DFT results

With vdW-DF-cx, we obtain for YSc2GaN4 (space group C2/m) (remark: doubtful: it includes the strain energy of another functional's geometry) a ΔE_f of -1.75 eV/atom.
Calculations on Cu4SnN4 (space group P-43m) with DFT (PBE) yield a density of states within about 0.2 eV of the Fermi energy of 0.715 states/eV per atom.
With DFT (PBE), we obtain for Cu2FeSnS4 (space group Fmm2) (-1.5% biaxial strain in the (001) plane) a largest on-site spin moment of 3.076 μB, a strain-induced change in total energy of 2.561 meV/atom and a ⟨σ_∥⟩ (tension positive) of -1.290 GPa.
Calculations on Mn2FeTa2O8 (space group C2/c) with PBE+U yield a cell volume per atom of 12.1 Å3/atom.
Calculations on K2TaNbO6 (space group P4/mmm) (under an applied pressure of 15 GPa) with DFT (PBE) yield a volume change of -6.787 %.
Calculations on a nanosheet of ScSb3Se2Te4 with hybrid DFT (HSE06) (remark: doubtful) yield a VBM depth below vacuum of 5.16 eV.
Calculations on CsRbTeI6 (space group F-43m) with DFT (PBEsol) yield a ΔE_f of -1.03 eV/atom.
Calculations on Co3NiSi4 (space group R3) (-1% biaxial strain in the (11-20) plane) with DFT (PBEsol) yield a lattice parameter c of 7.573 angstrom, a theoretical density of 6.854 g cm⁻³, an avg. NN distance r_NN of 2.299 angstrom, a minimum distance from Co to its nearest neighbors of 2.279 angstrom, a distance from cobalt to the furthest atom in its first coordination sphere of 2.754 angstrom and a (11-20) out-of-plane strain of 0.805 %.
Calculations on PbCdSSe (space group Pmm2) with DFT (PBEsol) yield a density of states within about 0.2 eV of the Fermi energy of 0.054 states/eV per atom.
With DFT (PBEsol), we obtain for FeCoB2 (space group Pmc21) a cell volume per atom of 7.6 Å3/atom.
Calculations on NbB2 (space group P6/mmm) (on the lattice of VB2) with DFT (PBE) yield a density of states within about 0.2 eV of the Fermi energy of 0.245 states/eV per atom and a mean magnitude of the group velocity on the Fermi surface of 10.20 10⁵ m/s.
With DFT (PBEsol), we obtain for CsCaHfNbO6 (space group F-43m) (remark: doubtful) a reciprocal of the direction-averaged inverse hole effective mass of 1.418 mₑ.